DFT results

## silicon (Si) [Fd-3m], (110) biaxial tension, equal in-plane strains, zero out-of-plane normal stress
r²SCAN results
stiffness of the softest long-wavelength acoustic mode at 14% biaxial strain: 24.7 GPa

## lithium tantalate (LiTaO3) [R3c], LiNbO3-type, (0001)[-1100] shear, other stress components relaxed
r²SCAN results
minimum eigenvalue of the acoustic tensor at 10.5% shear strain: 44.7 GPa
minimum eigenvalue of the acoustic tensor at 14% shear strain: 25.1 GPa

## titanium nitride (TiN) [Fm-3m], (100) biaxial tension, equal in-plane strains, zero out-of-plane normal stress
r²SCAN results
remark: past the first instability in r2SCAN
stiffness of the softest long-wavelength acoustic mode at 6% biaxial strain: 108.6 GPa
stiffness of the softest long-wavelength acoustic mode at 8% biaxial strain: 79.0 GPa
stiffness of the softest long-wavelength acoustic mode at 12% biaxial strain: 25.8 GPa

## silicon nitride (Si3N4) [P63/m], isostructural with β-Si3N4, [2-1-13] tensile strain under uniaxial stress conditions
r²SCAN results
minimum eigenvalue of the acoustic tensor at 19.2% tensile strain: 27.9 GPa